Calculated properties

Q: What does BEEF-vdW on rev-vdW-DF2 geometries give for an ordered monolayer of the thiol C12H26S (R-SH → RS* + ½ H2, R = dodecyl) on clean Au(111) single-crystal surface (areal density 3.92 nm⁻², 2-molecule supercell) (remark: not checked against measurements; without the metal adatoms that real thiolates bind; without the herringbone reconstruction)?
A: The reaction energy per molecule relative to the uncoated surface and gas-phase molecules (negative = favorable) is -0.80 eV.

Q: What does r2SCAN+rVV10 give for Pca2₁ Hf0.5Zr0.5O2 with 6.25% Sc on cation sites, compensated by vacancies on 1.56% of O sites (uniform switching with polar-spacer interchange, (111) film, ε_biax = -1%, one quasirandom Hf15Zr15Sc2O63 cell) (remark: not checked against measurements)?
A: The transition-state energy for polarization switching, relative to the initial polar state is 54.8 meV per formula unit, the ΔE between final and initial polarization states, E_final − E_initial, with dopants kept on their original sites is 15.4 meV per formula unit, the spontaneous polarization P_s (half the switched charge along c) is 52.8 μC/cm² and the spontaneous polarization P_s perpendicular to the film plane is 31.0 μC/cm².

Task: estimate the HSE06 result for coplanar O_Se–V_Se defect pair in 2D 2H-MoSe2 (free-standing monolayer) (remark: not checked against measurements).
Answer: formation enthalpy of the neutral defect with respect to O2(g) and Se(s) 1.69 eV

Q: What does CCSD(T)//ωB97X-D3(BJ) give for the gas-phase dissociation GaMe(NH3) → GaMe + NH3 (remark: not checked against measurements)?
A: The bond dissociation energy (BDE) at 0 K is 0.29 eV.

Task: estimate the scalar-relativistic LDA result for the isolated neutral Ca–Tl diatomic system (most stable electronic state found, E = 0 for the dissociated atoms) (remark: not checked against measurements).
Answer: interaction energy ΔE_int at 0.3 Å 9216.0 eV, interaction energy ΔE_int at 0.35 Å 6197.0 eV, interaction energy ΔE_int at 0.4 Å 4275.5 eV, interaction energy ΔE_int at 0.45 Å 3027.1 eV, interaction energy ΔE_int at 0.5 Å 2205.7 eV and interaction energy ΔE_int at 0.6 Å 1249.3 eV

Q: What does transition-state theory on optB88-vdW//r2SCAN+rVV10 give for the reaction O-H* + MoO2Cl2 → O-MoO2Cl* + HCl at a full inhibitor layer of (dimethylamino)trimethylsilane (bound by SiMe3(NMe2) + H* → SiC3H9* + C2H7N; 0.7 per nm²) on methylated amorphous SiO2 (a model of SiOCH), with 2.8 Si-CH3 and 1.4 OH per nm² (1.45 nm² cell, gas at 10 Pa) (remark: not checked against measurements; one patch of a glass that a learned potential made; the slab may have a lower form; with estimated vibrations)?
A: The Arrhenius E_a of the reaction from the adsorbed state at 400 °C is 0.99 eV, the log10 of the first-order rate constant for reaction of the adsorbed species, in s⁻¹, at 400 °C is 5.1, the log10 of the reverse rate constant in s⁻¹ at 400 °C is 8.5, the −k_B d ln k_des/d(1/T) of the gaseous product at 400 °C is 0.28 eV, the decadic logarithm of the rate constant for release of the gaseous product from the surface in s⁻¹ at 400 °C is 12.8 and the log10 of the probability of reaction per gas-surface collision at 400 °C is -7.7.

Task: estimate the DD-RSH-CAM result for tantalum incorporated on the beryllium sublattice (TaBe) in wurtzite beryllium monoxide (remark: spin-orbit coupling matters here, and is left out; less sure for a partly filled d or f shell; the host's gap may be too wide).
Answer: (3+/2+) level relative to the valence band maximum 4.57 eV, (3+/2+) level's depth below the conduction band minimum 7.11 eV, (2+/+) level relative to the valence band maximum 5.72 eV, (2+/+) level's depth below the conduction band minimum 5.95 eV, (+/0) level relative to the valence band maximum 8.19 eV and (+/0) level's depth below the conduction band minimum 3.48 eV

Task: estimate the optB88-vdW on rev-vdW-DF2 geometries result for an ordered monolayer of the thiol C8H18S (R-SH → RS* + H*, R = octyl, H* on a surface anion) on bare rutile TiO2(110) (remark: not checked against measurements; sensitive to the slab's thickness; a small difference, which magnifies errors; at one density or more, not every molecule is bonded to the surface; at one density or more, protons moved, so the layer isn't quite the equation's product).
Answer: reaction energy ΔE_r per molecule inserted into the monolayer (from 3.49 to 5.23 molecules/nm², negative if downhill) -1.1 eV

Q: What does r²SCAN give for a Ga atom (neighbours O at 1.90, 1.93, 1.97, 2.00 and 2.13 Å; H at 1.78 Å; nearest metal Ga at 2.75 Å; 1.78 Å from the defect) at interstitial H (charge 0; as H on metal; nearest metals Ga at 1.8 Å, Ga at 2.5 Å, Zn at 2.7 Å, Zn at 3.1 Å and Zn at 3.3 Å) in amorphous In-Ga-Zn oxide (In:Ga:Zn = 1:3:6) (remark: a learned potential made the glass; this method's Ga and In couplings were 30 to 70% too small in two measured radicals; the isotropic part lacks core polarization; this form is never the stable one in HSE06)?
A: The A_iso(⁶⁹Ga) is -299 MHz, the ⁶⁹Ga principal hyperfine coupling (smallest in magnitude) is -268 MHz, the intermediate-magnitude principal value of the ⁶⁹Ga hyperfine tensor is -313 MHz and the largest-magnitude principal value of the ⁶⁹Ga hyperfine tensor is -318 MHz.

Task: estimate the ωB97M-V//ωB97X-D3(BJ) result for gas-phase CFClI fragmenting into CClI and atomic fluorine (remark: not checked against measurements).
Answer: bond dissociation energy (BDE) at 0 K 4.29 eV

Task: estimate the PBEsol ΔSCF on r2SCAN+rVV10 geometries result for a Si atom (bonded to 2 H and 2 Cl) of intact adsorbed SiH2Cl2 on bare amorphous InGaZnO4 (coverage 0.86 per nm²) (remark: its lab check passed, but had no case like this; one small patch, and a learned potential made the glass; at best metastable, as a reacted form is lower).
Answer: E_B(Si 2p3/2) (adsorbate-free surface E_vac = 0, calibrated to one experimental line) 108.69 eV

Q: What does r2SCAN on HSE06 geometries give for a sulfur–aluminum defect pair (SSi–AlSi) in diamond cubic elemental silicon (charge 0, spin 1/2, about Cs symmetry, nucleus: Al with 3 Si at 2.41 to 2.42 Å and 1 S at 2.43 Å, part of the defect, 4.07 Å from the atom with the most spin)?
A: The ²⁷Al C_Q is 17.8 MHz and the local spin population from Voronoi analysis is 0.014 electrons.